First-principles data

dimerized Si(100) (2×1) with a single Br chemisorbed on every dimer atom, one impact of a neutral 5 eV F atom, incident along the surface normal, on a trajectory passing 0.93 Å from the Br atom 2.1 Å above the top and 0.70 Å from the Si atom at the top, substrate at 0 K, depth measured down from the topmost host atom, negative above it by r2SCAN molecular dynamics (remark: one trajectory, not a mean) -> depth of the projectile at t = 1.2 fs -5.36 Å, depth of the projectile at t = 9.6 fs -4.73 Å, depth of the projectile at t = 18 fs -4.10 Å, depth of the projectile at t = 26.4 fs -3.47 Å, depth of the projectile at t = 30.9 fs -3.22 Å, depth of the projectile at t = 38.3 fs -3.05 Å
β-Si₃N₄(0001), bare and reconstructed, one impact of a neutral 50 eV Ar atom, θ = 75°, impact parameters 1.55 Å to N at 0.5 Å below the top and 1.64 Å to Si at 0.9 Å below the top, T = 0 K, depth z positive into the slab from the highest host atom, z < 0 above it by r2SCAN molecular dynamics (remark: one trajectory, not a mean) -> depth of the projectile at t = 25.9 fs -1.96 Å, depth of the projectile at t = 30.1 fs -1.79 Å, depth of the projectile at t = 52 fs -0.99 Å, depth of the projectile at t = 74 fs -1.12 Å, depth of the projectile at t = 97.4 fs -2.07 Å, depth of the projectile at t = 125.3 fs -3.31 Å